First-principles data

| Crystal | Space group | System | Theory | Remark | γ<sub>surf</sub> [J/m^2] | lab value |
|---|---|---|---|---|---|---|
| orthorhombic NiGe | - | (100) slab, 8.1 Å thick film | SevenNet-0 (machine-learned potential) | - | 1.4 | - |
| In2Al3As5 | Imm2 | (100) surface, 4.1 Å film | MS2 | doubtful: it includes the strain energy of another functional's geometry | 0.6 | - |
| Bi<sub>2</sub>O<sub>2</sub>Se | I4/mmm | (101) slab, 11.2 Å thick film | PBE | - | 0.3 | - |
| ordered PtS<sub>0.5</sub>Te<sub>0.5</sub> | P2<sub>1</sub>/m | (010) slab, 5.7 Å thick film | PBEsol | - | 1.0 | - |
| HfTaC<sub>2</sub> | R-3m | (11-20) slab, 6.4 Å thick film | MACE-MPA-0 (machine-learned potential) | - | 3.0 | - |
| MgV<sub>2</sub>O<sub>6</sub> | C2/m | (010) slab, 6.9 Å thick film | PBEsol | - | 0.5 | - |
| PtPdSe<sub>4</sub> | P2<sub>1</sub>/c | (010) slab, 5.9 Å thick film | PBE | doubtful: it includes the strain energy of another functional's geometry | 0.3 | - |
| Ba2LiOsO6 | Fm-3m | (110) surface, 8.6 Å film | PET-OMAD-S (machine-learned potential) | - | 0.7 | - |
| InGaSbAs | R3m | (11-20) slab, 4.3 Å thick film | LDA | doubtful: it includes the strain energy of another functional's geometry | 0.5 | - |
| NbP | I41md | (110) surface, 8.2 Å film | r²SCAN | doubtful: it includes the strain energy of another functional's geometry | 2.2 | - |
| ordered Sn<sub>0.5</sub>Ge<sub>0.5</sub>O<sub>2</sub> | P-42<sub>1</sub>m | (100) slab, 4.6 Å thick film | PBE | doubtful: it includes the strain energy of another functional's geometry | 0.8 | - |
| t-Te | - | (10-11) slab, 14.8 Å thick film | PBE | - | 0.5 | - |
| MnZnOS | P3m1 | (11-20) surface, 5.5 Å film | PBE | - | 0.5 | - |
| ThSb<sub>2</sub> | P4/nmm | (100) slab, 8.7 Å thick film | PET-MAD-S 1.6 (machine-learned potential) | - | 1.1 | - |
| PtNiSi<sub>2</sub> | Pmn2<sub>1</sub> | (100) slab, 7.0 Å thick film | PBE | - | 1.6 | - |
| cuprite Cu<sub>2</sub>O | - | (111) slab, 7.4 Å thick film | PBEsol | - | 0.9 | - |
| La<sub>2</sub>Sn | P6<sub>3</sub>/mmc | (10-10) slab, 19.7 Å thick film | r²SCAN | - | 0.8 | - |
| CaBi<sub>2</sub> | Cmcm | (001) slab, 9.0 Å thick film | PET-OMAD-S (machine-learned potential) | - | 0.5 | - |
| WCu<sub>5</sub> | P6<sub>3</sub>22 | (10-10) slab, 11.7 Å thick film | EAM (force field) | - | 2.0 | - |
| rock-salt CrN | Fm-3m | (110) surface, 7.2 Å film | PET-OMat-S (machine-learned potential) | not the ground state | 1.6 | - |
| ZnGeN<sub>2</sub> | R3m | (11-20) slab, 9.7 Å thick film | rVV10 | doubtful: it includes the strain energy of another functional's geometry | 1.4 | - |
| Mo<sub>3</sub>TlSe<sub>3</sub> | P6<sub>3</sub>/m | (0001) slab, 6.7 Å thick film | MACE-MPA-0 (machine-learned potential) | - | 0.7 | - |
| Ta | Im-3m | (111) surface, 4.7 Å film | PET-OMat-S (machine-learned potential) | - | 2.7 | Ta (bcc, Im-3m): mean surface energy = 2.8 J/m² |
| cotunnite-type CaH<sub>2</sub> | Pnma | (100) slab, 8.9 Å thick film | PBE | - | 0.5 | - |